{"formula": "antiparallel bilayer of GaSe-type AlSe on SnS2 with its upper layer shifted 5/6 of the cell's long diagonal from AbC CbbC stacking", "case": "stacking written bottom first, anion sites capitalized, strained to a common cell, AbC AccA stacking sits at 1/3", "xc": "r²SCAN+rVV10", "remark": "not checked against measurements", "energy relative to AbC AccA stacking [meV per unit cell]": 44.28, "interlayer spacing between the facing atomic planes [Å]": 3.600, "electrostatic potential step (vacuum above minus below) [mV]": 33.4}